At the LAK level, rhombohedral perovskite potassium niobate shows a bulk modulus of 113 GPa. As measured, KNbO3 (orthorhombic, Amm2) has a bulk modulus of 143 GPa (300 K, isothermal, Murnaghan fit up to 12 GPa, X-ray diffraction under pressure).
According to PET-OMAD-S (machine-learned potential), tetragonal NaZnP (P4/nmm) has a bulk modulus of 46 GPa.